{"formula": "gaseous LuF3", "case": "name: lutetium trifluoride", "xc": "binary-encounter-Bethe (BEB) theory on G0W0 levels//ωB97X-D3(BJ)", "remark": "not checked against measurements", "electron-impact total ionization cross section (TICS) at 200 eV [Å²]": 7.26, "electron-impact total ionization cross section (TICS) at 500 eV [Å²]": 5.27, "electron-impact total ionization cross section (TICS) at 1000 eV [Å²]": 3.62}
{"formula": "amorphous indium gallium zinc oxide with an atomic ratio of In:Ga:Zn = 3:2:1", "case": "O atom (bonded to 2 In and 2 Ga; 3.66 Å from the defect) at an O vacancy holding one H (charge +1; as H on metal; the missing O was bonded to 1 In, 1 Ga and 1 Zn; nearest metals Ga at 1.8 Å, In at 2.1 Å, Zn at 2.3 Å, Ga at 3.1 Å and In at 3.7 Å)", "xc": "r²SCAN", "remark": "not checked against measurements; a learned potential made the glass; without the cell's charged background, about 0.2 eV higher per unit of positive charge; with the core hole its sign may differ", "initial-state O 1s core-level binding energy shift relative to the O average in the defect-free film [eV]": 0.60, "initial-state O 1s core-level shift (CLS) from the same atom's binding energy in the pristine structure [eV]": 0.12}
{"formula": "IrAl", "sg": "Pm-3m", "case": "Hf_{Al}", "xc": "PBEsol on r²SCAN geometries", "remark": "not checked against measurements", "solution energy of Hf relative to bulk Hf and bulk Al [eV]": 0.64}
{"formula": "a-InGaO (In:Ga = 2:1)", "case": "O atom (bonded to 3 In; 3.85 Å from the defect) at an O vacancy (charge +2; the missing O was bonded to 3 In; nearest metals In at 1.8 Å, In at 2.1 Å, In at 2.5 Å, In at 3.3 Å and Ga at 3.3 Å)", "xc": "r²SCAN", "remark": "such values missed their lab check; a learned potential made the glass; includes a lasting rearrangement of the glass", "nuclear quadrupole coupling constant C_Q of ¹⁷O [MHz]": 5.79, "asymmetry parameter of the nuclear quadrupole interaction": 0.18}